Computed values

With r2SCAN, we obtain for a freestanding NW (wire axis ∥ [100], D = 0.76 nm) of orthorhombic titanium monosilicide in Pnma (longitudinal transport at 300 K, one 20-atom Ti₁₀Si₁₀ unit per period) (remark: not checked against measurements; magnetic here, unlike the bulk, perhaps spuriously; functionals differ widely on its moments) a G_ball of 1.82 G₀, a ballistic conductance per unit cross-sectional area of 0.310 ×10¹⁵ S/m², a ballistic conductance per area normalized to the bulk value of 1.30, a relative conductivity σ/σ_bulk (constant-τ approximation, same τ for both) of 0.842 and a majority-spin fraction of the ballistic conductance of 71 %.
Calculations on the fifth transition state in the aqueous cleavage of the Si-N bond of Si(NH2)3-NHSiF3 (a cluster model of silicon nitride) by water (helped by H3PO4) (3 further explicit waters, etchant at 1 mol/L, associative path; at this point: H transfer) with ωB97M-V/SMD//B3LYP-D4 yield a bond order (Wiberg) of the Si–N linkage to the departing fragment of 0.40, an IAO charge on the central Si atom of 1.75 e and an IAO charge q(N) of the leaving atom of -1.00 e.
Calculations on the reaction O-H* + HfCl4 → O-HfCl3* + HCl at a full inhibitor layer of acetic acid (bound by AcOH + OH* → C2H3O2* + H2O; 4.1 per nm²), less one molecule per cell, on amorphous TiO2 with 4.1 OH per nm² (1.46 nm² cell, gas at 10 Pa) with transition-state theory on HSE06-D3(BJ)//r2SCAN+rVV10 (remark: not checked against measurements; one patch of a glass that a learned potential made; with estimated vibrations) yield an Arrhenius activation energy at 250 °C, relative to the adsorbed state of 0.56 eV, a log10 of the forward rate constant from the adsorbed state (s⁻¹) at 250 °C of 7.7, a decadic logarithm of the reverse reaction rate constant, k in s⁻¹, at 250 °C of 11.8, an Arrhenius-form activation energy for release of the gaseous product from the surface at 250 °C of 0.31 eV, a log10 of the rate coefficient for desorption of the gaseous product in s⁻¹ at 250 °C of 12.8 and a base-10 logarithm of the reactive sticking coefficient, 250 °C of 0.0.
Calculations on Li_{In} in rhombohedral indium gallium zinc oxide in R3m with HSE06 (remark: the host's gap may be too narrow) yield a (2+/+) CTL above the VBM of 0.76 eV, a (2+/+) CTL below the CBM of 2.29 eV, a (-/2-) CTL above the VBM of 1.16 eV and a (-/2-) CTL below the CBM of 1.90 eV.
With r2SCAN+rVV10, we obtain for a neutral As atom on Ge's site in H-covered Ge(110) (1.36 nm² cell) a mean As–host bond length with As in the top atomic layer of 2.52 Å, an average As–host bond length for As in the second atomic layer of 2.51 Å, an average arsenic–host bond length (arsenic in the third atomic layer) of 2.52 Å, a mean length of the As atom's bonds to the host (in the fourth atomic layer) of 2.51 Å, a mean distance from arsenic in the sixth atomic layer to its bonded host neighbours of 2.52 Å and a mean length of the As atom's bonds to the host (in the top atomic layer, without that site's H) of 2.46 Å.
Calculations on gaseous TiCl2(NEtMe)⁺ (singlet, rearranged, cation of: dichloro(ethylmethylamido)titanium) with ωB97X-D3(BJ) yield a ZPE correction of 3.101 eV.
Calculations on a Si DB with three O nearest neighbours near the Si(110)/SiO₂ interface (model #2) (in the amorphous SiO₂, 3.5 Å away from interface 1) with HISS (remark: one site in one model; not converged with the cell's size; the same calculation in HSE06 missed its lab check) yield an effective correlation energy U_eff at charge state 0 of 1.48 eV.
With r2SCAN+rVV10, we obtain for an anatase cell of 8 TiO₂ units with 2 Al and 2 Ta occupying Ti positions (relaxed to zero stress, lowest-energy configuration sampled, SG C222) (remark: not checked against measurements) a maximum deviation of oxygen from its ideal crystallographic position of 0.05 Å.